DFT results

a dielectric-dependent hybrid + spin-orbit coupling predicts that the interface of SrTiO₃ with Pb₀.₅Sr₀.₅TiO₃, strained to SrTiO₃ (001) (remark: this method failed a lab check: barrier for electrons) has a conduction-band edge of the second layer above that of the first layer of -0.068 eV. a dielectric-dependent hybrid + spin-orbit coupling predicts that the interface of Pb0.5Ba0.5HfO3 with Ba0.5Pb0.5Sn0.75Ti0.25O3, strained to Pb0.5Ba0.5HfO3 (001) (remark: this method failed a lab check: barrier for electrons) has a conduction-band edge of the second layer above that of the first layer of -1.066 eV.